Calculated properties

Q: What does r²SCAN+D3(BJ)-ATM give for a (100)-oriented surface of As₄BeGe₂Zn (I-4) (film thickness 11.0 Å)?
A: The electron affinity (EA) is 4.34 eV.

Task: estimate the SOGGA result for Cl_F (2-fold site) in a sheet of F₂OPt (1/16 substitution) (remark: doubtful).
Answer: electron affinity (EA) 7.48 eV

Q: What does AM05 give for a sheet of Cl₃Cr?
A: The electron affinity (EA) is 4.64 eV.

Q: What does r2SCAN meta-GGA give for a (100)-oriented surface of Br₇Mn₂Rb₃ (I4/mmm) (film thickness 7.9 Å) (remark: not the ground state)?
A: The electron affinity (EA) is 2.79 eV.

Q: What does r2SCAN meta-GGA give for a (100)-oriented surface of GeHgSe (Pmn2₁) (film thickness 9.7 Å)?
A: The electron affinity (EA) is 4.22 eV.

Task: estimate the GGA-PBEsol result for a (11-20)-oriented surface of LaLuO₃ (P3m1) (film thickness 5.6 Å).
Answer: electron affinity (EA) 1.44 eV

Task: estimate the TASK result for a sheet of CdI₂ (P-3m1) (thickness of 4 layers).
Answer: electron affinity (EA) 3.29 eV

Q: What does optB86b-vdW give for a sheet of HfS₄Se₂Sn₂ (C2/m) (thickness of 3 layers)?
A: The electron affinity (EA) is 5.71 eV.